[HSE06] antiperovskite Cr3GaN [Pm-3m], O-for-N substitution (O_{N}), on 1 of 8 sublattice sites: density of states within about 0.4 eV of the Fermi level = 0.581 states/eV per atom
[r2SCAN] Ta2NbW3Mo6 [Immm]: density of states within about 0.4 eV of the Fermi level = 0.457 states/eV per atom
[HSEsol] SrMgCu2Ga2 [C2/m], Ca-for-Mg substitution (Ca_{Mg}), on 1 of 4 sublattice sites: density of states within about 0.4 eV of the Fermi level = 0.366 states/eV per atom
[r2SCAN+SOC] Zr4RhGe [I422], Nb substituting for Zr, 1 in 16: density of states within about 0.4 eV of the Fermi level = 0.932 states/eV per atom
[HSE06] Mo2HfTaC2N2 [C2/m]: density of states within about 0.4 eV of the Fermi level = 0.341 states/eV per atom
[PBEsol] CaMgIn [P4/nmm]: density of states within about 0.4 eV of the Fermi level = 0.513 states/eV per atom
[PBEsol] Rb2NbBr4I2 [I4/mmm] (remark: doubtful: a missing or small moment may come from starting with too little spin, or none): density of states within about 0.4 eV of the Fermi level = 0.725 states/eV per atom
[optB88-vdW] ZrTi6N7 [I4/mmm]: density of states within about 0.4 eV of the Fermi level = 0.437 states/eV per atom
[PBEsol] ZrRh6Ge4 [P-6m2], neutral Rh vacancy (5-fold site), 33-atom cell: density of states within about 0.4 eV of the Fermi level = 0.462 states/eV per atom
[r2SCAN] Nb8FeS9 [P1], mid pair: density of states within about 0.4 eV of the Fermi level = 0.536 states/eV per atom
[LDA] Cu2Al3 [P-3m1]: density of states within about 0.4 eV of the Fermi level = 0.276 states/eV per atom
[r2SCAN+D3(BJ)] Ca3Au2Zn2Sb4 [P-3m1], neutral Ca-site vacancy (V_{Ca}) (12-fold site), 44-atom supercell: density of states within about 0.4 eV of the Fermi level = 0.146 states/eV per atom
[PBEsol] Hf2B3 [Cmcm], Ga-for-B substitution (Ga_{B}) (site 3 of 3), on 1 of 30 sublattice sites: density of states within about 0.4 eV of the Fermi level = 0.299 states/eV per atom
[PBEsol] W5Al2C3 [R-3m], Mo-for-W substitution (Mo_{W}) (site 3 of 3), on 1 of 20 sublattice sites (remark: doubtful: the cells may differ in a second way, such as a distortion that only some of them made, so their differences needn't come from the stated change): density of states within about 0.4 eV of the Fermi level = 0.593 states/eV per atom
[r2SCAN] La2LuNiAl3Ge2 [Amm2]: density of states within about 0.4 eV of the Fermi level = 0.434 states/eV per atom, energy of mixing from Lu3NiAl3Ge2 and La3NiAl3Ge2 in the P-62m structure = 3.423 meV/atom
[PBEsol] Y3Zn2Si4 [C2/m]: density of states within about 0.4 eV of the Fermi level = 0.302 states/eV per atom
[r2SCAN] Hf3Ti2Pt3 [P63/mcm], neutral Pt-site vacancy (V_{Pt}), 32-atom supercell: density of states within about 0.4 eV of the Fermi level = 0.875 states/eV per atom
[PBEsol] Ir3S8 [R-3], O-for-S substitution (O_{S}) (3-fold site), on 1 of 24 sublattice sites: density of states within about 0.4 eV of the Fermi level = 0.249 states/eV per atom
[HSE06] Sn3Ge3Si [P1], neutral Si-site vacancy (V_{Si}) (site 1 of 2), 42-atom supercell: density of states within about 0.4 eV of the Fermi level = 0.127 states/eV per atom
[r2SCAN] NbRh [P4/mmm], Sb substituting for Rh, 1 in 16: density of states within about 0.4 eV of the Fermi level = 0.759 states/eV per atom
[BEEF-vdW] Sn4Si2Ge5N [Amm2], far configuration: density of states within about 0.4 eV of the Fermi level = 0.176 states/eV per atom
[PBEsol] PtAgF6 [R-3]: density of states within about 0.4 eV of the Fermi level = 0.749 states/eV per atom
[WC] Ru2Ni3PtAl6 [P4/mmm], Ge-for-Al substitution (Ge_{Al}) (site 1 of 3), dopant: Ge, 16.7%: density of states within about 0.4 eV of the Fermi level = 0.432 states/eV per atom
[N12] Mo6GaSi [Pm-3], Al-for-Si substitution (Al_{Si}), on 1 of 4 sublattice sites: density of states within about 0.4 eV of the Fermi level = 0.487 states/eV per atom